Calculated properties

CCHCHCCHCO(ads) → CHCCHCHC(ads) + CO(ads) on Rh(211) / optB88-vdW//rev-vdW-DF2 (remark: the same calculation in rev-vdW-DF2 missed its lab check) / transition-state energy relative to the adsorbed reactant: 0.64 eV
CCO* dissociation into CO* and C* on Ni(111) / optB88-vdW//rev-vdW-DF2 (remark: the same calculation in rev-vdW-DF2 missed its lab check) / transition-state energy relative to the adsorbed reactant: 0.98 eV
the reaction CH3CCH* → CH3C* + CH* on Si-terminated C54-TiSi2(111) / optB88-vdW//rev-vdW-DF2 (remark: the same calculation in rev-vdW-DF2 missed its lab check) / transition-state energy relative to the adsorbed reactant: 1.34 eV / apparent activation energy relative to the gas-phase reactant: -0.99 eV
reaction Ru(CH3C(CH2)CC(CH2)CH3)(EtCp)* → Ru(EtCp)* + CH3C(CH2)CC(CH2)CH3* on Ru(10-11) / r²SCAN+rVV10//rev-vdW-DF2 (remark: the same calculation in rev-vdW-DF2 missed its lab check) / transition-state energy relative to the adsorbed reactant: 0.30 eV
the reaction MoO2(NH2)Br2* → MoO2(NH)Br2* + H* on Mo/N-terminated β-Mo2N(001) / optB88-vdW//rev-vdW-DF2 (remark: the same calculation in rev-vdW-DF2 missed its lab check) / transition-state energy relative to the adsorbed reactant: 1.64 eV
*CH3C(CH2)NH2 → *CH3C(CH2)NH + *H on NiSi2(111) (Si-terminated) / r²SCAN+rVV10//rev-vdW-DF2 (remark: the same calculation in rev-vdW-DF2 missed its lab check) / transition-state energy relative to the adsorbed reactant: 0.61 eV / apparent activation energy relative to the gas-phase reactant: -0.72 eV
splitting of adsorbed Al(CH3CH(CH2)CH3)2I into surface-bound Al(CH3CH(CH2)CH3)2 and one iodine adatom on the aluminum-terminated (110) face of Al3Ta / RPBE//rev-vdW-DF2 (remark: a lower path, on which other bonds change too, may exist) / transition-state energy relative to the adsorbed reactant: 0.61 eV / apparent activation energy relative to the gas-phase reactant: 0.38 eV
bond cleavage in CH3C(C)CH* yielding CH2C(C)CH* + H* on ε-TaN(10-11) terminated by N atoms / r²SCAN+rVV10//rev-vdW-DF2 (remark: the same calculation in rev-vdW-DF2 missed its lab check) / transition-state energy relative to the adsorbed reactant: 1.19 eV